DFT results

## HCl adsorbed on GaN(0001) with 3/4 ML F (three F per four top Ga atoms), coverage 0.95 per nm², intact
r²SCAN+rVV10 results
remark: the slab has an unscreened polarization field; at best metastable, as a reacted form is lower in r2SCAN+rVV10
net Bader charge on the adsorbate: -0.01 e
vacuum level shift on adsorption: 0.51 eV

## reaction cyclo[C(CH2CH3)CH2CH2CHCH]* → EtCpH* + H* on Al/Ir-terminated IrAl(110), EtCpH: 1-ethylcyclopentadiene
r²SCAN+rVV10//rev-vdW-DF2 results
remark: not checked against measurements
reaction energy (each species adsorbed separately): -0.83 eV

## borophosphosilicate glass with three B and two P to 14 Si (modelled as Si28B6P4O75), one NH3 molecule, at one cell's lowest site, centred 2.2 Å from the nearest atom of the undisturbed glass, closest contact N to B 1.69 Å, at rest
r²SCAN+rVV10 results
remark: the glass is a bond-switching model; a structure isn't fully relaxed
harmonic wavenumber of the guest with the glass held still (7th highest mode): 830 cm-1
harmonic wavenumber of the guest with the glass held still (8th highest mode): 820 cm-1
harmonic wavenumber of the guest with the glass held still (9th highest mode): 440 cm-1
harmonic wavenumber of the guest with the glass held still (10th highest mode): 290 cm-1
harmonic wavenumber of the guest with the glass held still (11th highest mode): 250 cm-1
harmonic wavenumber of the guest with the glass held still (12th highest mode): 220 cm-1

## gas-phase dissociative ionization e⁻ + c-C4F7 → C4F6 (SMILES FC1(F)[C]C(F)(F)C1(F)F) + F⁺ + 2 e⁻, parent molecule: heptafluorocyclobutyl radical
PBE0-D3(BJ)//ωB97X-D3(BJ) results
remark: not checked against measurements
thermochemical threshold energy at 0 K: 22.66 eV

## Ru(0001), with a quarter layer of O in hcp hollows (2×2), surface O atom (bonded to 3 Ru, and to Al of the adsorbate; 0.2 Å above the adsorbate-free surface's top heavy atom) beside intact adsorbed AlHMe2, coverage 0.99 per nm²
r²SCAN+rVV10 results
remark: partly dissociated, with a bond stretched by over 18%; at best metastable, as a reacted form is lower
shortest bond length O-Ru: 2.09 Å
longest bond length O-Ru: 2.12 Å
bond length O-Al (to the adsorbate): 1.87 Å

## the gas-phase dissociation IrO2I2⁻ → IrO2I⁻ + I
ωB97M-V//ωB97X-D3(BJ) results
remark: not checked against measurements
dissociation energy at 0 K: 1.79 eV

## Si$_3$Ge (P-4m2) at a substitutional N doping level of 1.5×10²¹/cm³ (12.5% of Ge positions), ordered alloy, periodic array of neutral dopants, at the undoped r2SCAN lattice, site symmetry m, no spin-orbit coupling
HSE06 on r²SCAN geometries results
remark: not checked against measurements; another form is close in energy, and other methods may prefer it; one dopant per cell can't show mixed charge states
number of free carriers per dopant in the host's bands: 0.00

## CH$_2$C(O)CHC(C)O/Co(0001) adsorption system
optB88-vdW//rev-vdW-DF2 results
remark: the same calculation in rev-vdW-DF2 missed its lab check
formation energy (against CH4(g), H2O(g) and H2(g)): 6.29 eV

## IGZO (InGaZnO$_4$) (P2/m, no. 10), W$_\text{In}$-Zn$_\text{Ga}$, with its cations ordered, in its lowest form at each charge
DFT-r2SCAN results
remark: not checked against measurements
transition level above valence band (+2/+1): 1.58 eV
pressure coefficient of the transition level's height above the valence band (+2/+1): -32 meV/GPa
pressure coefficient of the transition level's depth below the conduction band (+2/+1): 52 meV/GPa

## reaction Sc(CH3NC(CH3)NCH2)(Me-amd)2* → Sc(Me-amd)2* + CH3NC(CH3)NCH2* on Sc/Si-terminated ScSi(010) (axes c < a < b), Me-amd: N,N'-dimethylacetamidinate
harmonic transition-state theory on optB88-vdW//rev-vdW-DF2 results
remark: the same calculation in rev-vdW-DF2 missed its lab check on barriers; the program warned about an electronic state
log10 of the forward rate constant in s⁻¹ (200 °C): 4.8
log10 of the forward rate constant in s⁻¹ (300 °C): 6.0
log10 of the forward rate constant in s⁻¹ (400 °C): 6.8
log10 of the backward rate constant in s⁻¹ (300 °C, per site at unit coverages): 2.7

## TS3 for Si–O cleavage by H$_3$PO$_4$ in the SiO$_2$ cluster model SiF$_3$-OSi(OH)F$_2$ in aqueous solution, 3 further explicit waters, etchant at 1 mol/L, associative path; at this point: Si-O breaks and H transfer
ωB97M-V/SMD//B3LYP-D4 results
intrinsic atomic orbital charge on the central Si: 2.04 e
intrinsic atomic orbital charge on the leaving O: -0.93 e

## an isolated pair of neutral Mn and Pd atoms, lowest electronic state found, relative to the separate atoms
scalar-relativistic MP2 results
remark: not checked against measurements; less sure, as one determinant describes the pair poorly
interaction energy (1.6 Å apart): 6.559 eV

## SiC surface species on a RuAl(100) slab with aluminum termination
rev-vdW-DF2 results
shortest bond from adsorbate C to surface Al: 1.90 Å
shortest bond from adsorbate C to surface Ru: 2.17 Å
shortest bond from adsorbate Si to surface Al: 2.54 Å
shortest bond from adsorbate Si to surface Ru: 2.73 Å
C-Si bond length within the adsorbate: 1.86 Å

## adsorbed W(CO)$_6$ on hydroxylated bixbyite-type Y$_2$O$_3$(111), 3.1 bridging OH/nm², coverage 0.52 per nm², intact
r²SCAN+rVV10 results
remark: not checked against measurements
adsorption energy (negative if bound): -1.63 eV

## conversion of adsorbed MoO(NH)Cl$_2$ to adsorbed MoO(HCl)NCl on Mo/N-terminated β-Mo$_2$N(001)
harmonic transition-state theory on optB88-vdW//rev-vdW-DF2 results
remark: the same calculation in rev-vdW-DF2 missed its lab check on barriers; a bond is so stretched that an adsorbate may be little more than its pieces
log10 of the backward rate constant in s⁻¹ (300 °C): 11.5

## amorphous oxide with a metal composition of In:Ga:Zn = 1:3:2, Ga atom (bonded to 4 O at 1.82 to 1.90 Å), defect-free, quenched sample 7
LAK on r²SCAN geometries results
remark: such values missed their lab check; a learned potential made the glass
quadrupole coupling C_Q of ⁷¹Ga: 17.0 MHz

## wurtzite ZnO (P63mc), Li on Zn's site, in its lowest form at each charge
DFT-HSE06 results
remark: unreliable, as a carrier is only weakly bound; not checked against measurements
transition level above the valence band top at a hydrostatic volume change of -1.5% (0/-1): 0.223 eV
transition level above the valence band top at a hydrostatic volume change of +1.5% (0/-1): 0.215 eV
transition level above the valence band top at -2% biaxial strain in the (001) plane (0/-1): 0.230 eV
transition level above the valence band top at +2% biaxial strain in the (001) plane (0/-1): 0.208 eV
transition level above the valence band top at -1% strain under uniaxial stress along [100] in the most favourable orientation (0/-1): 0.221 eV
transition level above the valence band top at +1% strain under uniaxial stress along [100] in the most favourable orientation (0/-1): 0.218 eV

## alpha-tellurium dioxide (P4$_1$2$_1$2, no. 92), Ru$_\text{Te}$
DFT-r2SCAN results
remark: this charge state isn't settled
distance from the Ru atom to its nearest neighbour, O (charge +3): 1.71 Å
displacement of the Ru atom from the lattice site (charge +3): 0.44 Å
distance from the Ru atom to its nearest neighbour, O (charge +2): 1.74 Å
displacement of the Ru atom from the lattice site (charge +2): 0.37 Å
distance from the Ru atom to its nearest neighbour, O (charge +1): 1.79 Å
displacement of the Ru atom from the lattice site (charge +1): 0.27 Å

## monoclinic zirconia, F$_\text{O}$-v$_\text{O}$, charge 0, spin 1/2, on the O site with 4 Zr at a mean 2.21 Å and the O site with 3 Zr at a mean 2.09 Å, about C1 symmetry, nucleus: Zr with 6 O at 2.09 to 2.26 Å, 3.34 Å from the atom with the most spin
DD-PBE0 on HSE06 geometries results
remark: not checked against measurements
quadrupole coupling eQVzz/h of ⁹¹Zr: -37.7 MHz

## H interstitial in amorphous Ga-Zn-O (Ga:Zn = 1:2), mean over 3 sites with 1 Ga around the site
DFT-HSE06 results
remark: a learned potential made the glass; not checked against measurements; in r2SCAN it would probably ionise first at some sites; a larger cell would probably lower r2SCAN's barrier at some sites
lowest single-hop barrier (charge -1, from H on metal to a hydroxyl): 1.62 eV

## gas-phase dissociative ionization e⁻ + AlH(nPr) → Al(nPr) + H⁺ + 2 e⁻
B2GP-PLYP-D3(BJ)//ωB97X-D3(BJ) results
remark: not checked against measurements
thermochemical threshold energy at 0 K: 15.57 eV

## the gas-phase ion-pair formation e⁻ + TiCpBr2 → TiBr2⁺ + Cp⁻ + e⁻
B2GP-PLYP-D3(BJ)//ωB97X-D3(BJ) results
remark: not checked against measurements
thermochemical threshold energy at 0 K: 10.28 eV

## the aqueous cleavage of the Ge-O bond of GeH2(SiH3)-OH (a cluster model of SiGe) by H3PO4, 3 further explicit waters, etchant at 1 mol/L, associative path
r²SCAN-D4/SMD//B3LYP-D4 results
remark: this method missed its lab check
Gibbs energy of the reactant complex relative to the separated reactants (25 °C): 11.7 kJ/mol
Gibbs energy of the first transition state relative to the separated reactants (Ge-O forms and H transfer, 25 °C): 42.0 kJ/mol
Gibbs energy of the intermediate relative to the separated reactants (adduct, 25 °C): 11.1 kJ/mol
Gibbs energy of the product complex relative to the separated reactants (25 °C): -6.3 kJ/mol

## amorphous Si$_3$N$_4$ surface with 4.3 NH$_2$ nm⁻² and 4.3 NH nm⁻², reaction N-H* + EtI → N-C2H5* + HI (EtI = iodoethane), 1.16 nm² cell, gas at 10 Pa
transition-state theory on rev-vdW-DF2//r²SCAN+rVV10 results
remark: this method missed its lab check on sticking probabilities; its edge-sharing tetrahedra may be unusually reactive; one patch of a glass that a learned potential made; the adsorbed product is no minimum; the slab has a lower form
log10 of the net rate per site in s⁻¹, ignoring competing reactions (150 °C): -8.4
log10 of the net rate per site in s⁻¹, ignoring competing reactions (250 °C): -6.7
log10 of the net rate per site in s⁻¹, ignoring competing reactions (350 °C): -5.6
log10 of the net rate per site in s⁻¹, ignoring competing reactions (450 °C): -4.7